Calculated properties

compound; space group; case; functional; remark; result
trigonal NiPdCo; P3m1, No. 156; -; SCAN; -; "DOS near EF (about ±0.4 eV) 0.968 states/eV per atom; DOS spin polarization near EF -68.92 %; maximum spin magnetic moment on a single atom 2.042 μB"
orthorhombic CoFe2Mn; Pmmm, No. 47; -; DFT (LDA); -; "DOS near EF (about ±0.4 eV) 0.975 states/eV per atom; DOS spin polarization near EF 39.53 %; maximum spin magnetic moment on a single atom 2.511 μB"
trigonal InCuO2; P3m1, No. 156; -; PBE+D3(BJ); -; DOS near EF (about ±0.4 eV) 0.377 states/eV per atom
α-Zr; P63/mmc, No. 194; -; PBEsol+SOC; -; DOS near EF (about ±0.4 eV) 1.131 states/eV per atom
orthorhombic Cr4CN3; Cmmm, No. 65; -; DFT-PBEsol; not the ground state; "DOS near EF (about ±0.4 eV) 0.881 states/eV per atom; DOS spin polarization near EF 40.74 %; maximum spin magnetic moment on a single atom 1.810 μB"
cubic PtFeNi6; Fm-3m, No. 225; (1,1) superlattice; revPBE; -; "DOS near EF (about ±0.4 eV) 1.164 states/eV per atom; DOS spin polarization near EF -60.21 %; maximum spin magnetic moment on a single atom 3.000 μB"
In2MnAlO6; P-3m1; 2 + 2 superlattice; DFT-PBEsol; -; "DOS near EF (about ±0.4 eV) 0.089 states/eV per atom; DOS spin polarization near EF -11.89 %; maximum spin magnetic moment on a single atom 3.309 μB"
Ag2Cu2NiPdSn2; Pm; 2 + 2 superlattice; DFT-PBE; -; DOS near EF (about ±0.4 eV) 0.447 states/eV per atom
trigonal MoCrN2; P3m1, No. 156; (2,2) superlattice; DFT-PBE; -; DOS near EF (about ±0.4 eV) 0.541 states/eV per atom
orthorhombic W2VNbGe4Si4; Pmmm, No. 47; (1,1) superlattice; DFT-PBEsol; -; DOS near EF (about ±0.4 eV) 0.320 states/eV per atom
trigonal NbTaCN; P3m1, No. 156; -; DFT-PBEsol; -; DOS near EF (about ±0.4 eV) 0.484 states/eV per atom
GaZnSb; F-43m; -; DFT (LDA); -; DOS near EF (about ±0.4 eV) 0.289 states/eV per atom